Calculated properties

NbTi2, thin film exposing the (001) face, ~13 Å thick by LDA => mean density of states in a window of roughly ±0.2 eV centred on E_F 1.581 states/eV per atom
NbVMn2 [P4/mmm], (110) surface, 4.1 Å film by vdW-DF2 (remark: doubtful) => mean density of states in a window of roughly ±0.2 eV centred on E_F 1.227 states/eV per atom, spin polarization P close to the Fermi level -21.73 %, maximum spin magnetic moment on a single atom 0.949 μB
PdPt4Fe [P4/mmm] by HSE06 => mean density of states in a window of roughly ±0.2 eV centred on E_F 0.550 states/eV per atom, spin polarization P close to the Fermi level -45.29 %, maximum spin magnetic moment on a single atom 3.552 μB
AlV5 [Cmmm] by HSE12s => mean density of states in a window of roughly ±0.2 eV centred on E_F 0.608 states/eV per atom
Hf3Sb [I-4], (100) surface, 11.1 Å film by PBEsol => mean density of states in a window of roughly ±0.2 eV centred on E_F 0.783 states/eV per atom
Al2CuNiRu [I4mm], (100) surface plane, film 7.4 angstroms in thickness by r2SCAN => mean density of states in a window of roughly ±0.2 eV centred on E_F 0.564 states/eV per atom
AgCo2Ru [P3m1], (11-20) surface plane, film 6.6 angstroms in thickness by PBEsol => mean density of states in a window of roughly ±0.2 eV centred on E_F 1.059 states/eV per atom, spin polarization P close to the Fermi level -27.26 %, maximum spin magnetic moment on a single atom 1.860 μB
AlB2-type VB2 [P6/mmm], (10-11) surface, 3.9 Å film by mBEEF => mean density of states in a window of roughly ±0.2 eV centred on E_F 0.311 states/eV per atom